First-principles data

* CsBr2 (space group I4/mmm): r²SCAN+rVV10 average Bader charge of Cs 0.85 e, average Bader charge of Br -0.42 e
* Cr2MnO6Zn (space group No. 146): r²SCAN+U average Bader charge of Zn 1.38 e, average Bader charge of Mn 1.98 e, average Bader charge of Cr 1.89 e, average Bader charge of O -1.19 e